DFT results

With PBEsol, we obtain for interstitial fluorine in an m-HfO₂(010) stack contacted on both sides by TiN(001) electrodes (2.0 Å from the electrode's outer plane at interface 1, 9.4×10¹³ per cm²) (remark: one site in one model; the defect moves or rebonds away from this site; includes another atom's leaving its site; includes a wider rearrangement of the stack; not checked against measurements) a formation energy at the electrode's Fermi level (against F2 molecules) of -4.95 eV.
With LAK on r2SCAN geometries, we obtain for a Ga atom (bonded to 4 O; 3.57 Å from the defect) at an O vacancy (charge 0; the missing O was bonded to 3 Ga; nearest metals Ga at 1.4 Å, Ga at 1.6 Å, Ga at 2.3 Å, Ga at 3.4 Å and Zn at 3.4 Å) in amorphous ternary oxide containing gallium and zinc in a mole ratio of 2 to 1 (remark: such values missed their lab check; a learned potential made the glass) a quadrupole coupling C_Q of ⁷¹Ga of -10.4 MHz.
With r²SCAN, we obtain for the point defect H_{N} in β-N₄Si₃ (on the 2c site with 3 Si neighbours at a mean 1.73 Å) a distance from the H atom to its nearest neighbour, Si (charge +2) of 1.75 Å, a displacement of the H atom from the lattice site (charge +2) of 0.31 Å, a distance from the H atom to its nearest neighbour, Si (charge 0) of 1.42 Å, a displacement of the H atom from the lattice site (charge 0) of 0.71 Å, a distance from the H atom to its nearest neighbour, Si (charge -2) of 1.58 Å and a displacement of the H atom from the lattice site (charge -2) of 1.26 Å.
With r2SCAN+rVV10, we obtain for the band of the bend of OH bonded to Ga (mixed with the bend of OH bonded to two Ga; the 4th highest in wavenumber of 4 such; 2 modes per cell) on hydroxylated β-Ga2O3(010), with 5.8 terminal OH and 5.8 bridging OH per nm² (1.4 nm² cell) (remark: such values missed their lab check in r2SCAN+rVV10; noisy force constants) a harmonic wavenumber of the band's lowest mode of 784 cm-1 and a harmonic wavenumber of the band's highest mode of 792 cm-1.
Calculations on the reaction C3H9Si* + H2 → C3H10Si + H* at a full inhibitor layer of (diethylamino)trimethylsilane (bound by SiMe3(NEt2) + H* → SiC3H9* + C4H11N; 2.8 per nm²) on amorphous SiO2 with 4.1 OH per nm² (1.45 nm² cell, gas at 10 Pa) with transition-state theory on r2SCAN+rVV10 (remark: this method missed its lab check on layers' densities and losses; one patch of a glass that a learned potential made; the loss may only thin the layer; the slab has a lower form) yield a log10 of the net rate per site in s⁻¹, ignoring competing reactions (150 °C) of -26.8, a log10 of the net rate per site in s⁻¹, ignoring competing reactions (250 °C) of -21.1, a log10 of the net rate per site in s⁻¹, ignoring competing reactions (350 °C) of -17.3 and a log10 of the net rate per site in s⁻¹, ignoring competing reactions (450 °C) of -14.5.
Calculations on SiBr₃N(CH₃)₂ on Si-terminated C54-TiSi₂(111) with optB88-vdW//rev-vdW-DF2 (remark: the same calculation in rev-vdW-DF2 missed its lab check) yield an adsorption energy (negative if bound) of -0.86 eV and a formation energy (against CH4(g), NH3(g), SiH4(g), HBr(g) and H2(g)) of -1.94 eV.
Calculations on a C atom (in C5H13AlO; bonded to 3 H and Al; one of 2 alike) of reacted AlMe2(OiPr) (inserted into a surface Ge-Si bond) on Si₀.₅Ge₀.₅(100)-(2×1):H with one H per dimer atom (coverage 0.82 per nm²) with r2SCAN+rVV10 (remark: one random arrangement of the alloy; other products may be lower) yield a shortest bond length C-H of 1.09 Å, a longest bond length C-H of 1.10 Å, a bond length C-Al of 1.97 Å and a height above the adsorbate-free surface's top heavy atom of 3.2 Å.
With r²SCAN, we obtain for an O atom (bonded to 1 In, 1 Ga and 2 Zn; 3.27 Å from the defect) at interstitial H (charge -1; as H on metal; nearest metals Ga at 1.7 Å, In at 1.9 Å, Zn at 2.7 Å, In at 3.1 Å and Zn at 3.2 Å) in amorphous multicomponent oxide with In, Ga and Zn cations in a mole ratio of 1:1:2 (remark: such values missed their lab check; a learned potential made the glass; usually not the lowest form at this charge) a quadrupole coupling C_Q of ¹⁷O of -3.47 MHz and a field-gradient asymmetry η of 0.50.
With r2SCAN-D4/SMD//B3LYP-D4 with 12 explicit outer waters, we obtain for the aqueous equilibrium [GeF3]⁻ + F⁻ ⇌ [GeF4]²⁻ (remark: the same calculation in ωB97M-V/SMD missed its lab check; the method's mean absolute error on like measurements is 1.9 log units) a log10 of the binding constant at 25 °C of -4.8.
Calculations on CHOH(ads) → HCO(ads) + H(ads) on CoSi₂(110) with mixed Co/Si termination with harmonic transition-state theory on r2SCAN+rVV10//rev-vdW-DF2 (remark: the same calculation in rev-vdW-DF2 missed its lab check on barriers) yield a log10 of the forward rate constant in s⁻¹ (200 °C) of 8.5, a log10 of the forward rate constant in s⁻¹ (300 °C) of 9.2, a log10 of the forward rate constant in s⁻¹ (400 °C) of 9.7 and a log10 of the backward rate constant in s⁻¹ (300 °C, per site at unit coverages) of 4.7.
Calculations on the isolated neutral V–Rh diatomic system (lowest electronic state found, positive if the Rh end is positive) with scalar-relativistic r2SCAN yield a dipole moment (1.2 Å apart) of -0.96 D, a dipole moment (1.3 Å apart) of -1.48 D, a dipole moment (1.4 Å apart) of -1.67 D, a dipole moment (1.5 Å apart) of -1.54 D, a dipole moment (1.6 Å apart) of -1.45 D and a dipole moment (1.8 Å apart) of -1.44 D.
With r2SCAN+rVV10//rev-vdW-DF2, we obtain for the reaction AlHI* → AlH* + I* on Al-terminated Al3Ta(110) (remark: this method puts whole depositions too far uphill) a reaction energy (each species adsorbed separately) of 0.53 eV.
With RPBE, we obtain for a regular As-As bond near the Al₂O₃/As-terminated In₀.₅Ga₀.₅As(001) interface (1.2 Å into the In0.5Ga0.5As from interface 2, the lower As-terminated (001) face of In0.5Ga0.5As against Al2O3, total charge 0, reaction: As-As + H2 → As-H + H-As) (remark: one path at one site in one model; a higher saddle may be missing; more than one step, with one saddle converged; not checked against measurements) an energy of the transition state relative to the neutral site alone and H2 in the gas of 1.51 eV.
Calculations on Si (Fd-3m) doped with 1.56 at.% substitutional Tl (7.7×10²⁰ cm⁻³) (periodic array of neutral dopants, at the undoped r2SCAN lattice) with r²SCAN (remark: not checked against measurements) yield a change from spin-orbit coupling in the Fermi level's depth in the band (undoped host with as many holes in rigid bands) of 0.015 eV.
Calculations on a Br atom (in Br3Si; bonded to Si; one of 3 alike) of reacted SiBr4 (split into Br3HOSi (with OH from the slab, with no bond to the surface) and Br (on Al)) on OH-terminated amorphous Al₂O₃ (7.2 OH nm⁻²) (coverage 0.90 per nm²) with r2SCAN+rVV10 (remark: one small patch, and a learned potential made the glass; the surface is metastable, as it has a lower form; other products may be lower) yield a bond length Br-Si of 2.23 Å and a height above the adsorbate-free surface's top heavy atom of 1.1 Å.
Calculations on an In atom (neighbours O at 2.09, 2.12, 2.14, 2.17 and 2.29 Å; nearest metal In at 3.03 Å; 2.27 Å from the defect) at an O vacancy (charge +1; the missing O was bonded to 4 In; nearest metals In at 2.0 Å, In at 2.0 Å, In at 2.3 Å, In at 3.6 Å and In at 3.7 Å) in amorphous multicomponent oxide with In, Ga and Zn cations in a mole ratio of 5:1:3 with r²SCAN (remark: not checked against measurements; a learned potential made the glass; it may ionize in a larger cell; this method's Ga and In couplings were 30 to 70% too small in two measured radicals; the isotropic part lacks core polarization; this form is never the stable one in HSE06) yield an isotropic ¹¹⁵In hyperfine coupling of 344 MHz, a principal ¹¹⁵In hyperfine value (smallest in size) of 319 MHz, a principal ¹¹⁵In hyperfine value (middle in size) of 323 MHz and a principal ¹¹⁵In hyperfine value (largest in size) of 389 MHz.
With r²SCAN, we obtain for Pd on Si's site in diamond cubic Si (Fd-3m) a distance from the Pd atom to its nearest neighbour, Si (charge 0) of 2.32 Å and a displacement of the Pd atom from the lattice site (charge 0) of 0.24 Å.
With optB88-vdW//rev-vdW-DF2, we obtain for N2H4 adsorbed on Mo(110) precovered with 1.7 (CH3)3CN per nm² (1.75 nm² cell) (remark: the same calculation in rev-vdW-DF2 missed its lab check on clean surfaces) an adsorption energy (negative if bound) of -1.63 eV.
With HSE06-D3(BJ)//r2SCAN+rVV10, we obtain for the reaction Ru(EtCp)* + H2 → RuH(EtCp)* + H* (with that H on an atom that held the fragment) on amorphous TiO₂ (4.1 OH per nm²) with Ru(EtCp)2 chemisorbed at a surface O-H site as O-Ru(EtCp)* after loss of one ethylcyclopentadiene molecule (1.46 nm² cell) (remark: not checked against measurements; one patch of a glass that a learned potential made) a transition-state energy (relative to the separated reactants) of 0.18 eV and a reaction energy (from the separated reactants to the adsorbed products) of -0.83 eV.
With CCSD(T)//ωB97X-D3(BJ), we obtain for the gas-phase ion-pair formation e⁻ + ReO2F2 → ReO2F⁺ + F⁻ + e⁻ (remark: not checked against measurements; some of this molecule's thresholds have a large triples correction) a thermochemical threshold energy at 0 K of 10.93 eV.
With rev-vdW-DF2, we obtain for the reaction CH₂C(O)CHO* + O* → CH₂C(O)CO* + OH* on the Cu(111) surface (remark: not checked against measurements) a reaction energy (each species adsorbed separately) of -0.04 eV.
Calculations on Sc- and Nb-codoped o-Hf₀.₅Zr₀.₅O₂ (Pca2₁), Sc at 12.5% and Nb at 12.5% of the cation sublattice (stress-free, one quasi-random Hf12Zr12Sc4Nb4O64 cell, lowest unconstrained path found for polarization reversal in 32 formula units) with r2SCAN+rVV10 (remark: not checked against measurements) yield a switching barrier of 48.6 meV per formula unit.
With HSE06 on r2SCAN geometries, we obtain for an O atom (bonded to 3 In and 1 Ga; 2.62 Å from the defect) at an O vacancy (charge +2; the missing O was bonded to 4 In; nearest metals In at 2.1 Å, In at 2.2 Å, In at 2.6 Å, In at 2.9 Å and In at 3.5 Å) in amorphous multicomponent oxide with In, Ga and Zn cations in a mole ratio of 2:1:1 (remark: such values missed their lab check; a learned potential made the glass) a quadrupole coupling C_Q of ¹⁷O of -2.23 MHz.
Calculations on a single Pt_Si defect 2.7 Å beneath the Si-terminated IrSi(011) surface (axes b < a < c) with BEEF-vdW on rescaled rev-vdW-DF2 geometries (remark: the same calculation in rev-vdW-DF2 missed its lab check on pure metals) yield a substitution energy (Pt taken from solid Pt, Si returned to solid Si) of 2.99 eV.
With r2SCAN + Boltzmann transport with a constant relaxation time, we obtain for CPbY₃ (Pm-3m, No. 221) (r2SCAN structure) (remark: this method missed its lab check on Hall coefficients for a constant mean free path) an ordinary weak-field Hall coefficient at 295 K (negative if electron-like) of -9.14 ×10⁻¹⁰ m³/C.
Calculations on gaseous Ga(allyl)3 (name: tris(allyl)gallium) with ωB97M-V//ωB97X-D3(BJ) yield a Ga 4p share of the extra electron's orbital in the relaxed anion of 54 %, a Ga 4s share of the extra electron's orbital in the relaxed anion of 16 %, a C 2p share of the extra electron's orbital in the relaxed anion of 16 %, a H 1s share of the extra electron's orbital in the relaxed anion of 5 %, a share of the extra electron's orbital in the relaxed anion that lies outside the free atoms' occupied shells of 6 % and a root-mean-square radius of the extra electron's orbital in the relaxed anion of 2.2 Å.
With ωB97M-V/SMD//B3LYP-D4, we obtain for Si–N bond cleavage in the silicon nitride cluster model SiF₃-NHSiH₃ by HF with acetic acid in aqueous solution (3 further explicit waters, etchant at 1 mol/L, its parts already together, associative path) (remark: this method missed its lab check; the change with temperature is unreliable; ωB97M-V's Si-N barriers are far below those from measured etch rates) a Gibbs energy barrier at 80 °C (largest rise from the reactants or any minimum reached first) of 42.2 kJ/mol and a log10 of the Eyring rate per bond in s⁻¹ (80 °C, 1 mol/L of preassociated etchant) of 6.6.
Calculations on the bcc Nb(110) / bcc Mo(110) junction (listed from the bottom up, strained by up to 2.4%, close-packed rows parallel) with r²SCAN (remark: an idealized interface) yield an interlayer spacing (between the lower Nb and the upper Mo) of 2.26 Å and a shortest Nb-Mo distance (between the lower Nb and the upper Mo) of 2.78 Å.
Calculations on Vac_{C}–Cl_{C} in 4H-CSi (on the quasi-cubic site of C and the quasi-cubic site of C, net spin 0 μB at charge +3 and 1 μB at charge +2, in a metastable form at charge +3) with HSE06 yield a transition level above valence band (+3/+2) of 0.98 eV and a transition level below conduction band (+3/+2) of 2.16 eV.
With r²SCAN, we obtain for an O atom (bonded to 1 In and 2 Ga; 3.08 Å from the defect) at an O vacancy (charge 0; the missing O was bonded to 1 In, 1 Ga and 2 Zn; nearest metals Ga at 1.5 Å, In at 1.9 Å, Zn at 2.2 Å, Zn at 2.5 Å and In at 3.5 Å) in non-crystalline InGaZnO₄ formed by cooling at 270 kelvin per picosecond (remark: such values missed their lab check; a learned potential made the glass) a quadrupole coupling C_Q of ¹⁷O of 4.75 MHz and a field-gradient asymmetry η of 0.84.
With ωB97X-D3(BJ), we obtain for gaseous TaCl5(thf)⁻ (doublet, anion of: pentachloro(tetrahydrofuran)tantalum) a highest Hirshfeld spin population on one Cl atom of 0.07 and a Hirshfeld spin population on the tetrahydrofuran ligand of 0.03.
Calculations on the reaction pyridine → C5H4N* + H* (by C-H scission) on disordered RuO₂ adlayer on Ru(0001) with surface OH coverage of 3.8 per nm² (model of native RuOx on Ru) (1.57 nm² cell) with optB88-vdW//r2SCAN+rVV10 (remark: r2SCAN+rVV10 missed its lab check on barriers; its electronic state is in doubt; one patch of a glass that a learned potential made) yield a transition-state energy (relative to the separated reactants) of 0.04 eV.